Simulation summary

Q: What does r2SCAN give for MnTi2Zr in Immm?
A: The average QTAIM charge of Zr is 0.82 e, the average QTAIM charge of Ti is 0.56 e and the average QTAIM charge of Mn is -1.94 e.

Task: estimate the r2SCAN result for Y4NiIn3 in P4/mmm.
Answer: Y 4d projected DOS at the Fermi level (states/eV per Y atom) 0.63, Ni 3d projected DOS at the Fermi level (states/eV per Ni atom) 0.49, In 5s projected DOS at the Fermi level (states/eV per In atom) 0.030 and In 5p projected DOS at the Fermi level (states/eV per In atom) 0.29

Q: What does r2SCAN give for Ta2Pd9Au in P4/mmm?
A: The average interband ε₂ between 800 and 2500 nm is 30.

Task: estimate the r2SCAN result for IrO6SbSr in P-31c.
Answer: conduction-band effective mass 22.00 mₑ

Task: estimate the r2SCAN result for AsBNi3 in C2/m.
Answer: E_form -0.23 eV/atom

Q: What does HSE06 give for AgCaTe3Y in Cmcm?
A: The calculated direct gap Eg^dir is 1.61 eV, the calculated E_gap with SO coupling is 1.10 eV and the calculated min. direct gap (incl. SOC) is 1.37 eV.

Q: What does r2SCAN+U give for CaO6TaU in P-31c?
A: The splitting between the top valence band and the next same-spin band is 0.00 eV and the absolute energy difference between the majority- and minority-spin VBMs is 1.22 eV.

Q: What does r2SCAN give for Fe3MnZr2 in P6_3/mmc?
A: The bulk modulus B0 is 128 GPa.